Task: estimate the r2SCAN with HSE06's shift result for amorphous Hf50Ti33W17 oxide (remark: a learned potential made the glass).
Answer: calculated Tauc optical gap 4.08 eV and refractive index (633 nm) 2.169

Task: estimate the r2SCAN with HSE06's shift result for amorphous 51TiO2-49TeO2 (mol%) (remark: a learned potential made the glass).
Answer: calculated Tauc optical gap 3.67 eV and refractive index (633 nm) 2.284

Q: What does r2SCAN+D3 give for amorphous Ge25Ga15Si5S55 (remark: a learned potential made the glass)?
A: The formation energy per atom is -0.431 eV atom⁻¹.

Q: What does r2SCAN with HSE06's shift give for amorphous Ge50S31Te19 (remark: a learned potential made the glass)?
A: The refractive index (1550 nm) is 4.181.

Task: estimate the DFT-r2SCAN result for amorphous La50Ti26Nb24 oxide (remark: a learned potential made the glass).
Answer: static k value 24.2

Q: What does r2SCAN with HSE06's shift give for amorphous Ge20Ag10Te40Se30 (remark: a learned potential made the glass)?
A: The refractive index (1550 nm) is 3.860.

Task: estimate the r2SCAN with HSE06's shift result for amorphous Al0.5Si0.5O0.734N0.677 (remark: a learned potential made the glass).
Answer: calculated Tauc optical gap 5.13 eV and refractive index (633 nm) 1.821

Task: estimate the r2SCAN with HSE06's shift result for amorphous Sb50As15Te35 (remark: a learned potential made the glass).
Answer: refractive index (1550 nm) 5.405